Computed values

At the r2SCAN+rVV10 level, LiAsN$_{2}$ (space group I$\bar{4}$2d) shows a shear modulus of 71 GPa and a Young's modulus of 177 GPa.
At the DFT (PBEsol) level, CsNaCa$_{2}$Re$_{2}$O$_{10}$ (space group P4/nmm) shows a shear modulus of 14 GPa and a Young's modulus of 38 GPa.
At the r2SCAN meta-GGA level, Zr$_{2}$Si$_{3}$Se (space group Cmcm) shows a shear modulus of 84 GPa and a Young's modulus of 203 GPa.
At the r2SCAN meta-GGA level, SbB$_{4}$As$_{3}$O$_{16}$ (space group R3) shows a shear modulus of 23 GPa and a Young's modulus of 55 GPa.
According to r2SCAN meta-GGA, Sr4Ru2O9 (space group P321) has a shear modulus of 48 GPa and a Young's modulus of 123 GPa.
At the r2SCAN+rVV10 level, Ga$_{2}$AlGe$_{3}$As$_{3}$O$_{18}$ (space group P312) shows a shear modulus of 128 GPa and a Young's modulus of 323 GPa.
According to r2SCAN meta-GGA, HfTi2WC4 (space group P63/mmc) has a shear modulus of 209 GPa and a Young's modulus of 506 GPa.
At the r2SCAN+rVV10 level, scandium(III) telluride (space group P2$_{1}$/m) shows a shear modulus of 22 GPa and a Young's modulus of 56 GPa.
At the r2SCAN+rVV10 level, NaMg4Al (space group P-6m2) shows a shear modulus of 13.7 GPa and a Young's modulus of 36.2 GPa.
At the r2SCAN meta-GGA level, MnGaAl$_{3}$ (space group Imma) shows a shear modulus of 50 GPa and a Young's modulus of 126 GPa.
According to r2SCAN meta-GGA, Sn$_{3}$BN$_{3}$ (space group P6$_{3}$/m) has a shear modulus of 28 GPa and a Young's modulus of 72 GPa.
At the r2SCAN+rVV10 level, RbTaMoSe$_{4}$ (space group Pmm2) shows a shear modulus of 26 GPa and a Young's modulus of 66 GPa.